DFT results

1. bare Si(100), with buckled dimers (p(2×2)) versus amorphous Si3N4 with 4.3 NH2 and 4.3 NH per nm², initial uptake of B2H6 with no inhibitor, at 10 Pa precursor: transition-state theory on optB88-vdW//r²SCAN+rVV10 (no better than guessing on published processes) (remark: r2SCAN+rVV10 missed its lab check on sticking probabilities; first steps on ideal surfaces, not a film's selectivity; one patch of a glass that a learned potential made; the limits are for a further step that takes 1 s or no time; the slab has a lower form; this approach missed its lab check on selectivity; uptake on bare Si may be too low) lower bound on log10 of the ratio of the uptake rate on bare Si to that on Si₃N₄ at 400 °C -2.8, lower bound on log10 of the ratio of the uptake rate on bare Si to that on Si₃N₄ at 500 °C -4.1, lower bound on log10 of the ratio of the uptake rate on bare Si to that on Si₃N₄ at 600 °C -5.1, upper bound on log10 of the ratio of the uptake rate on bare Si to that on Si₃N₄ at 400 °C 8.2, upper bound on log10 of the ratio of the uptake rate on bare Si to that on Si₃N₄ at 500 °C 8.8, upper bound on log10 of the ratio of the uptake rate on bare Si to that on Si₃N₄ at 600 °C 9.3